Simulation summary

crystal & case & theory & remark & work function [eV] \\
\hline
molybdenum rhenium sulfide MoReS4 & 2D slab, under an in-plane biaxial strain of -1.6% & r²SCAN & - & 4.63 \\
Sr2CuO2I2 & sheet, +0.5% biaxial strain in its plane & GGA-PBEsol & - & 6.31 \\
NbTaS2Se2 & 2D slab, ε = +2% along the shortest lattice translation, zero transverse strain & GGA-PBE & - & 4.98 \\
TaLuS2Se2 & 2D slab, under an in-plane biaxial strain of -0.5% & rSCAN & doubtful & 5.86 \\
TiSTe & 2D slab, uniaxial strain of -1.5% in the sheet plane, transverse to the shortest primitive vector & rSCAN & - & 5.12 \\
Sn2NbSSe5 & 2D slab, under an in-plane biaxial strain of +2% & GGA-PBE & doubtful & 5.43 \\
iron selenide FeSe & 2D slab, ε = +2% along the shortest lattice translation, zero transverse strain & DFT-LDA & doubtful & 4.62 \\
SnVS2Se2 & 2D slab & PW91 & - & 5.74 \\
Mo2ReS5Se & sheet, +1% uniaxial strain along a shortest lattice vector & GGA-PBE & doubtful & 4.46 \\
copper tin oxide CuSnO2 & 2D slab & GGA-PBE & doubtful & 5.12 \\
tantalum sulfide TaS2 & 2D slab & r²SCAN & - & 5.12 \\
PbSiCSn & 2D slab & r²SCAN & doubtful & 4.48 \\
FeBrCl & 2D slab & GGA-PBE & - & 5.24 \\
Ta4SeTe & 2D slab, in-plane uniaxial ε = +2.25%, ⊥ shortest lattice translation, other dimensions kept constant & GGA-PBE & doubtful & 3.84 \\
Au2Te2S & sheet & GGA-PBE & - & 4.77 \\
VSnSe3S & sheet, +1.6% biaxial strain in its plane & RPBE & - & 5.31 \\
SnGeS2TeSe & 2D slab & GGA-PBE & - & 5.21 \\
HfSTe & 2D slab & GGA-PBE & - & 4.94 \\
TiSSe & sheet, +2.4% uniaxial strain in its plane, at right angles to a shortest lattice vector & GGA-PBEsol & - & 5.50 \\
WNbS2Se2 & 2D slab, under an in-plane biaxial strain of +0.75% & DFT-LDA & - & 5.93 \\
VOBr & 2D slab & GGA-PBEsol & - & 4.93 \\
hafnium vanadium telluride HfVTe4 & 2D slab & HSEsol & doubtful: this k-mesh is coarse for a metal & 5.22 \\
hafnium zirconium bismuth bromide HfZrBi2Br2 & 2D slab & rVV10 & - & 4.43 \\
tungsten hafnium telluride WHfTe4 & 2D slab, same cell size and shape as WMoTe4 & GGA-PBE & - & 4.40 \\
tantalum tungsten sulfide TaWS4 & 2D slab, under an in-plane biaxial strain of +1.5% & GGA-PBEsol & - & 5.92 \\
Nb2S3Se & 2D slab, under an in-plane biaxial strain of +4.8% & r²SCAN & - & 6.15 \\
molybdenum sulfide MoS2 & 2D slab, under an in-plane biaxial strain of -1% & GGA-PBE & - & 5.73 \\
FeCa2O3Cl & 2D slab, under an in-plane biaxial strain of +1% & r²SCAN & - & 4.61 \\
ZrMoSe4 & sheet & PBE+SOC & - & 5.07 \\
PbTaPCl & 2D slab & RPBE & doubtful & 3.76 \\
GeSSe & 2D slab & DFT-LDA & doubtful & 6.02 \\
Sn2Zr2SSe7 & 2D slab & WC & - & 5.86 \\